## interstitial O near the interface of amorphous Al2O3 on amorphous In3GaZn2O8, 2.7 Å into the amorphous In3GaZn2O8 from interface 1, bonded to 1 In + 1 O + 1 Zn at charge +1, bonded to 2 Ga + 1 In at charge -2
HISS results
remark: one site in one model; the defect moves or rebonds away from this site; not converged with the cell's size; the same calculation in HSE06 missed its lab check
Hubbard U of the defect level, U_eff, with q = -1 as the middle charge state: -1.64 eV

## N_O near the a-Al2O3/a-InGaZnO4 interface, z = 2.7 Å into a-InGaZnO4 (z = 0 at interface 2), bonding neighbors: 1 Ga, 2 In, 1 Zn
HISS results
remark: one site in one model; a nearby site is lower; a lower state of another sort isn't counted; includes a wider rearrangement of the stack; an unsure charge correction; the same calculation in HSE06 missed its lab check
Hubbard U of the defect level, U_eff, with q = +2 as the middle charge state: 0.90 eV

## extra oxygen atom in an interstitial position near the SiO2/SiC(11-20) boundary (4H polytype), 7.4 Å into 4H-SiC from interface 2, bonded to 1 C + 2 Si at charge +2 and to 4 Si at charge -2
TASK results
remark: one site in one model; its depth differs with its charge; the same calculation in HSE06 missed its lab check
Hubbard U of the defect level, U_eff, with q = -1 as the middle charge state: -2.34 eV

## a Si vacancy near the interface of SiO2 on Si(001) (model 3), 2.1 Å into the Si from interface 1, at a site bonded to 4 Si
HSE06 results
remark: one site in one model; the defect moves or rebonds away from this site; includes a wider rearrangement of the stack; its rebonding leaves an atom further out short of a bond; this method missed its lab check
Hubbard U of the defect level, U_eff, with q = +1 as the middle charge state: 0.56 eV
Hubbard U of the defect level, U_eff, with q = 0 as the middle charge state: 0.27 eV
Hubbard U of the defect level, U_eff, with q = -1 as the middle charge state: 0.71 eV

## O vacancy near the interface of orthorhombic Hf0.5Zr0.5O2(100) on amorphous Al2O3, d = 4.2 Å from interface 1 into a-Al2O3, local coordination 3 × Al
TASK results
remark: one site in one model; not converged with the cell's size; a lower structure may be missing; the same calculation in HSE06 missed its lab check
Hubbard U of the defect level, U_eff, with q = +1 as the middle charge state: -0.40 eV

## vacant As site close to the coherent, pseudomorphic In0.5Ga0.5P/GaAs(001) interface, interface 1, 4.9 Å into GaAs, 4×Ga coordination
r²SCAN results
remark: one site in one model; the same calculation in HSE06 missed its lab check
Hubbard U of the defect level, U_eff, with q = +2 as the middle charge state: -0.26 eV
Hubbard U of the defect level, U_eff, with q = +1 as the middle charge state: 0.91 eV
Hubbard U of the defect level, U_eff, with q = 0 as the middle charge state: -0.03 eV